{"formula": "gaseous diisopropylamine (HNiPr2)", "case": "C atom (bonded to 3 H and C; one of 4 alike), single molecule in vacuum", "xc": "r2SCAN+rVV10", "d(C–H) [Å]": 1.09, "bond distance R(C–C) [Å]": 1.52}
{"formula": "amorphous InGaZnO4 with 6.9 OH per nm²", "case": "C atom (in C10H14InO4; bonded to H and 2 C; one of 2 alike) of the adsorbed product of the step O-H* + In(acac)3 → O-In(acac)2* + Hacac, coverage 0.86 per nm²", "xc": "r2SCAN+rVV10", "remark": "one small patch, and a learned potential made the glass; the surface is metastable, as it has a lower form; the product may have lower forms", "d(C–H) [Å]": 1.08, "bond distance R(C–C) [Å]": 1.40, "Δz above the uppermost heavy atom of the adsorbate-free surface [Å]": 1.0}
{"formula": "bare RuAl(110) surface", "case": "C atom (in C6H15O3Si; bonded to 2 H, O and C; one of 3 alike) of reacted Si(OEt)4 (split into C6H15O3Si (on Al and Ru) and C2H5O (on Al and Ru)), coverage 1.00 × 10¹⁴ cm⁻²", "xc": "r2SCAN+rVV10", "remark": "other products may be lower", "d(C–H) [Å]": 1.10, "d(C–O) [Å]": 1.43, "bond distance R(C–C) [Å]": 1.51, "Δz above the uppermost heavy atom of the adsorbate-free surface [Å]": 3.2}
{"formula": "Si(100)-(2×1) with two H atoms per dimer, one at each end", "case": "C atom (in C10H24MoN3; bonded to 3 H and C; one of 6 alike) of the adsorbed product of the step Si-H* + Mo(NtBu)2(NMe2)2 → Si-Mo(NtBu)2(NMe2)* + HNMe2, coverage 0.85 × 10¹⁴ cm⁻²", "xc": "r2SCAN+rVV10", "remark": "the product may have lower forms", "d(C–H) [Å]": 1.09, "bond distance R(C–C) [Å]": 1.53, "Δz above the uppermost heavy atom of the adsorbate-free surface [Å]": 3.7}
{"formula": "hydroxylated monoclinic HfO2(-111) surface (2.3 terminal OH/nm², 2.3 bridging OH/nm²)", "case": "C atom (in C3H9Si; bonded to 3 H and Si; one of 3 alike) of the adsorbed product of the step O-H* + SiMe3(NMe2) → O-SiMe3* + HNMe2, coverage 0.76 × 10¹⁴ cm⁻²", "xc": "r2SCAN+rVV10", "remark": "the product may have lower forms", "d(C–H) [Å]": 1.09, "d(C–Si) [Å]": 1.86, "Δz above the uppermost heavy atom of the adsorbate-free surface [Å]": 1.7}
{"formula": "α-cristobalite SiO2(101) surface with 2.4 OSi(CH3)3 and 2.4 OH groups per nm²", "case": "C atom (in C5H10O2; bonded to 3 H and C; one of 3 alike) of reacted tBuCOOH (turned into C6H13O2 (with CH3 from the slab, on Si)), coverage 0.61 × 10¹⁴ cm⁻²", "xc": "r2SCAN+rVV10", "remark": "one of several forms of this termination; other products may be lower", "d(C–H) [Å]": 1.09, "bond distance R(C–C) [Å]": 1.53, "Δz above the uppermost heavy atom of the adsorbate-free surface [Å]": 2.0}
{"formula": "O(2×2)/Ru(0001) surface with hcp-site O at 1/4 ML coverage", "case": "C atom (bonded to H, O and C) of intact adsorbed MeCHO, coverage 0.99 × 10¹⁴ cm⁻²", "xc": "r2SCAN+rVV10", "d(C–H) [Å]": 1.10, "d(C–O) [Å]": 1.23, "bond distance R(C–C) [Å]": 1.48, "Δz above the uppermost heavy atom of the adsorbate-free surface [Å]": 1.8}
{"formula": "bare AlN(10-10)", "case": "C atom (bonded to 3 H and Si; C-Si 1.87 Å) of intact adsorbed SiMe2(NMe2)2, coverage 1.08 per nm²", "xc": "r2SCAN+rVV10", "remark": "at best metastable, as a reacted form is lower", "d(C–H) [Å]": 1.09, "Δz above the uppermost heavy atom of the adsorbate-free surface [Å]": 4.7}
{"formula": "clean W(110)", "case": "C atom (in C8H23N4Zr; bonded to 3 H and N; one of 7 alike) of reacted Zr(NMe2)4 (split into C8H23N4Zr (on W) and H (on W)), coverage 0.88 × 10¹⁴ cm⁻²", "xc": "r2SCAN+rVV10", "remark": "other products may be lower", "d(C–H) [Å]": 1.10, "d(C–N) [Å]": 1.47, "Δz above the uppermost heavy atom of the adsorbate-free surface [Å]": 3.0}
{"formula": "hydroxylated (111)-oriented MgO slab with 13.1 bridged OH groups per nm²", "case": "C atom (bonded to 3 H and Al; one of 3 alike) of intact adsorbed AlMe3, coverage 1.09 × 10¹⁴ cm⁻²", "xc": "r2SCAN+rVV10", "d(C–H) [Å]": 1.10, "d(C–Al) [Å]": 2.00, "Δz above the uppermost heavy atom of the adsorbate-free surface [Å]": 2.9}
{"formula": "clean monoclinic ZrO2(-111) surface", "case": "C atom (bonded to 3 H and Si; one of 3 alike) of intact adsorbed SiMe3Cl, coverage 0.75 × 10¹⁴ cm⁻²", "xc": "r2SCAN+rVV10", "remark": "at best metastable, as a reacted form is lower", "d(C–H) [Å]": 1.09, "d(C–Si) [Å]": 1.86, "Δz above the uppermost heavy atom of the adsorbate-free surface [Å]": 4.3}
{"formula": "bare TiN(100) surface", "case": "C atom (bonded to 3 H and C) of intact adsorbed SiMe3(OEt), coverage 0.86 × 10¹⁴ cm⁻²", "xc": "r2SCAN+rVV10", "d(C–H) [Å]": 1.09, "bond distance R(C–C) [Å]": 1.51, "Δz above the uppermost heavy atom of the adsorbate-free surface [Å]": 3.3}
{"formula": "bare α-Al2O3(0001)", "case": "C atom (bonded to 3 H and Si; C-Si 1.85 Å) of intact adsorbed SiMe2(NMe2)2, coverage 0.73 per nm²", "xc": "r2SCAN+rVV10", "remark": "at best metastable, as a reacted form is lower", "d(C–H) [Å]": 1.09, "Δz above the uppermost heavy atom of the adsorbate-free surface [Å]": 2.6}
{"formula": "clean Mo(110)", "case": "C atom (bonded to 3 H and In; one of 2 alike) of intact adsorbed InMe3, coverage 0.89 × 10¹⁴ cm⁻²", "xc": "r2SCAN+rVV10", "remark": "partly dissociated, with a bond stretched by over 18%; at best metastable, as a reacted form is lower", "d(C–H) [Å]": 1.09, "d(C–In) [Å]": 2.19, "Δz above the uppermost heavy atom of the adsorbate-free surface [Å]": 3.6}
{"formula": "bare CoSi2(111), ending in a Si-Co-Si trilayer", "case": "C atom (bonded to H, 2 C and Mg; one of 3 alike) of intact adsorbed MgCp2, coverage 0.91 per nm²", "xc": "r2SCAN+rVV10", "remark": "partly dissociated, with a bond stretched by over 18%", "d(C–H) [Å]": 1.08, "shortest C-C bond distance [Å]": 1.38, "maximum bond distance r_max(C–C) [Å]": 1.45, "d(C–Mg) [Å]": 2.40, "Δz above the uppermost heavy atom of the adsorbate-free surface [Å]": 3.8}
{"formula": "gaseous methoxo(methyl)bis(methylcyclopentadienyl)hafnium (Hf(MeCp)2Me(OMe))", "case": "C atom (bonded to 3 H and O), single molecule in vacuum", "xc": "r2SCAN+rVV10", "d(C–H) [Å]": 1.10, "d(C–O) [Å]": 1.39}
{"formula": "clean Co(0001)", "case": "C atom (in C2H5; bonded to 2 H and C, and to 3 Co of the surface) of reacted GaEt3 (split into C4H10Ga (on Co) and C2H5 (on Co)), coverage 1.19 × 10¹⁴ cm⁻²", "xc": "r2SCAN+rVV10", "remark": "other products may be lower", "d(C–H) [Å]": 1.12, "bond distance R(C–C) [Å]": 1.54, "shortest C–Co bond length to the surface [Å]": 2.17, "length of the longest bond from carbon to surface cobalt [Å]": 2.20, "Δz above the uppermost heavy atom of the adsorbate-free surface [Å]": 1.7}
{"formula": "bare GaAs(110) surface", "case": "C atom (bonded to 3 H and O) of intact adsorbed MeOH, coverage 0.74 × 10¹⁴ cm⁻²", "xc": "r2SCAN+rVV10", "d(C–H) [Å]": 1.09, "d(C–O) [Å]": 1.44, "Δz above the uppermost heavy atom of the adsorbate-free surface [Å]": 2.4}
{"formula": "clean Ir(111)", "case": "C atom (bonded to H, 2 C and Co; one of 5 alike) of intact adsorbed CoCp2, coverage 0.98 × 10¹⁴ cm⁻²", "xc": "r2SCAN+rVV10", "remark": "partly dissociated, with a bond stretched by over 18%", "d(C–H) [Å]": 1.08, "shortest C-C bond distance [Å]": 1.43, "maximum bond distance r_max(C–C) [Å]": 1.44, "d(C–Co) [Å]": 1.95, "Δz above the uppermost heavy atom of the adsorbate-free surface [Å]": 3.4}
{"formula": "gaseous (cyclopentadienyl)tris(dimethylamido)titanium (TiCp(NMe2)3)", "case": "C atom (bonded to H, 2 C and Ti; one of 5 alike), isolated molecule", "xc": "r2SCAN+rVV10", "d(C–H) [Å]": 1.08, "shortest C-C bond distance [Å]": 1.41, "maximum bond distance r_max(C–C) [Å]": 1.42, "d(C–Ti) [Å]": 2.41}
{"formula": "Si0.5Ge0.5(100)-(2×1), with one H on each dimer atom", "case": "C atom (in C5H9O2; bonded to H and 2 C) of reacted acetylacetone (enol) (turned into C5H9O2 (with H from the slab, on Si)), coverage 0.82 per nm²", "xc": "r2SCAN+rVV10", "remark": "one random arrangement of the alloy; other products may be lower", "d(C–H) [Å]": 1.08, "shortest C-C bond distance [Å]": 1.34, "maximum bond distance r_max(C–C) [Å]": 1.50, "Δz above the uppermost heavy atom of the adsorbate-free surface [Å]": 2.3}
{"formula": "gaseous butylamine (BuNH2)", "case": "C atom (bonded to 2 H and 2 C; C-C 1.52 Å), isolated molecule", "xc": "r2SCAN+rVV10", "d(C–H) [Å]": 1.10}
{"formula": "clean NiSi(010) surface (indexed in Pnma with b as the shortest axis)", "case": "C atom (bonded to 3 H and O) of intact adsorbed MeOH, coverage 0.89 × 10¹⁴ cm⁻²", "xc": "r2SCAN+rVV10", "remark": "the thin slab distorts; the surface is metastable, as it has a lower form", "d(C–H) [Å]": 1.09, "d(C–O) [Å]": 1.46, "Δz above the uppermost heavy atom of the adsorbate-free surface [Å]": 2.7}
{"formula": "β-Si3N4(10-10) with 4.5 NH2 and 4.5 NH per nm²", "case": "C atom (in C3H9Si; bonded to 3 H and Si; one of 3 alike) of the adsorbed product of the step N-H* + SiMe3(NMe2) → N-SiMe3* + HNMe2, coverage 0.76 per nm²", "xc": "r2SCAN+rVV10", "remark": "the product may have lower forms", "d(C–H) [Å]": 1.09, "d(C–Si) [Å]": 1.87, "Δz above the uppermost heavy atom of the adsorbate-free surface [Å]": 0.9}
{"formula": "bixbyite-phase Y2O3(111) after hydroxylation, with 3.1 OH/nm² in bridging positions", "case": "C atom (in C2H5S; bonded to 3 H and C) of the adsorbed product of the step OH* + EtSH → SEt* + H2O, coverage 0.52 × 10¹⁴ cm⁻²", "xc": "r2SCAN+rVV10", "remark": "the product may have lower forms", "d(C–H) [Å]": 1.09, "bond distance R(C–C) [Å]": 1.52, "Δz above the uppermost heavy atom of the adsorbate-free surface [Å]": 2.4}